gas-phase dissociative ionization e⁻ + Mo(OEt) → Mo⁺ + OEt + 2 e⁻; PBE0-D3(BJ)//ωB97X-D3(BJ) (remark: not checked against measurements; a structure keeps a stray imaginary mode); thermochemical threshold energy at 0 K: 10.05 eV
the gas-phase dissociative electron attachment e⁻ + CH2FCHF → CH2FCH⁻ (as loosely held pieces) + F, parent molecule: 1,2-difluoroethyl radical; B2GP-PLYP-D3(BJ)//ωB97X-D3(BJ) (remark: not checked against measurements); thermochemical threshold energy at 0 K: 3.12 eV
reaction RuH(PF3)4(g) + e⁻ → RuH(PF3)3⁻(g) + PF3(g); PBE0-D3(BJ)//ωB97X-D3(BJ) (remark: not checked against measurements); thermochemical threshold energy at 0 K: -0.95 eV
gas-phase dissociative electron attachment e⁻ + InMe2(OSiH3) → InMe(OSiH3)⁻ + CH3; ωB97M-V//ωB97X-D3(BJ) (remark: not checked against measurements); thermochemical threshold energy at 0 K: 0.64 eV